With HSE06, we obtain for FeSi17N24 (space group Pm, monoclinic) a calculated band-gap energy of 0.93 eV. With r²SCAN, we obtain for ZrOsBe4 (space group F-43m, cubic) a formation enthalpy of -0.47 eV per atom. With DD-RSH-CAM, as a correction to r2SCAN, we obtain for the (101) surface of AgCd2AlS4 (space group I-42m) an electron affinity χ calculated with DD-RSH-CAM of 3.98 eV and a DD-RSH-CAM ionization energy (IE) of the lowest-energy facet of 7.11 eV. With r²SCAN, we obtain for KLaTiO4 (space group P4/nmm, tetragonal) a total magnetic moment per atom of 0.00 μB per atom.